According to DFT (PBEsol), RhAl5 (Amm2) has an atomic volume of 15.1 Å3/atom.